Computed values

According to r²SCAN+U+rVV10, monoclinic Ni(NO3)2·2H2O (space group P21/c) has a vibrational Helmholtz free energy at 50 K of 158 meV atom⁻¹, a vibrational Helmholtz free energy at 100 K of 157 meV atom⁻¹, a vibrational Helmholtz free energy at 200 K of 149 meV atom⁻¹, a vibrational Helmholtz free energy at 298 K of 137 meV atom⁻¹, a vibrational Helmholtz free energy at 600 K of 72 meV atom⁻¹ and a vibrational Helmholtz free energy at 1000 K of -59 meV atom⁻¹.
According to r²SCAN, hexagonal SnCuHf (space group P63mc) has a vibrational Helmholtz free energy at 50 K of 24 meV atom⁻¹, a vibrational Helmholtz free energy at 100 K of 19 meV atom⁻¹, a vibrational Helmholtz free energy at 200 K of -5 meV atom⁻¹, a vibrational Helmholtz free energy at 298 K of -40 meV atom⁻¹, a vibrational Helmholtz free energy at 600 K of -191 meV atom⁻¹ and a vibrational Helmholtz free energy at 1000 K of -450 meV atom⁻¹.
At the r²SCAN+rVV10 level, rock-salt TlBr shows a vibrational Helmholtz free energy at 50 K of 6 meV atom⁻¹, a vibrational Helmholtz free energy at 100 K of -9 meV atom⁻¹, a vibrational Helmholtz free energy at 200 K of -55 meV atom⁻¹, a vibrational Helmholtz free energy at 298 K of -113 meV atom⁻¹, a vibrational Helmholtz free energy at 600 K of -335 meV atom⁻¹ and a vibrational Helmholtz free energy at 1000 K of -691 meV atom⁻¹.
According to r²SCAN, orthorhombic NiLa3 (space group Pnma) has a vibrational Helmholtz free energy at 50 K of 11 meV atom⁻¹, a vibrational Helmholtz free energy at 100 K of 1 meV atom⁻¹, a vibrational Helmholtz free energy at 200 K of -36 meV atom⁻¹, a vibrational Helmholtz free energy at 298 K of -86 meV atom⁻¹, a vibrational Helmholtz free energy at 600 K of -282 meV atom⁻¹ and a vibrational Helmholtz free energy at 1000 K of -602 meV atom⁻¹.